Calculated properties

| crystal | symmetry | method | Cu–F nearest-neighbor distance [Å] | Ni–F nearest-neighbor distance [Å] | Ag–F nearest-neighbor distance [Å] |
|---|---|---|---|---|---|
| monoclinic Ag2CuNiF6 | #14 | r2SCAN+U | 1.92 | 1.98 | 2.43 |